First-principles data

Within rev-vdW-DF2, Ru(EtCp)(dmpd) adsorbed on Ru(0001) precovered with 7.5 O per nm² (1.59 nm² cell, dmpd: 2,4-dimethylpentadienyl) (remark: this method missed its lab check on clean surfaces) is found to have a ΔE$_{ads}$ (negative for stable adsorption) of -1.47 eV and a weakening of adsorption relative to the clean surface (positive if weaker) of 0.02 eV.